* aniline adsorbed on GaN(0001), with three Cl for every four top Ga atoms, coverage 0.95 per nm², intact: r²SCAN+rVV10 (remark: the slab has an unscreened polarization field; a bond of the surface opens) shortest bond from adsorbate N to surface Ga 2.05 angstrom, shortest N-H···Cl hydrogen bond length, from adsorbate H to acceptor Cl 2.12 angstrom, largest C-N bond length change upon adsorption 0.076 angstrom, largest N-H bond length change upon adsorption 0.025 angstrom, largest Δr(C–C) upon adsorption -0.011 angstrom